Task: estimate the r2SCAN molecular dynamics result for the recoil ejection of Cl from the surface of initially bare Si(100), with buckled dimers (p(2×2)), then modified (added HCl: 1.7 per nm²) (kick along the outward normal to the Cl atom, which has 1 Cl-Si bond to the surface and is outermost, 1.18 nm² cell at 0 K, one trajectory after a recoil of 5.04 eV).
Answer: magnetic moment within the Cl's atomic spheres (at 10.16 fs) 0.00 μB, magnetic moment within the Cl's atomic spheres (at 22.47 fs) 0.00 μB, magnetic moment within the Cl's atomic spheres (at 35.67 fs) 0.00 μB, magnetic moment within the Cl's atomic spheres (at 55.47 fs) 0.32 μB and magnetic moment within the Cl's atomic spheres (at 77.47 fs) 0.41 μB